{"formula": "orthorhombic dicesium disulfide (Cs2S2)", "sg": "No. 71", "xc": "diffusion Monte Carlo on cohesion (with LDA's fixed nodes)", "cohesive energy by diffusion Monte Carlo [eV per atom]": 3.04}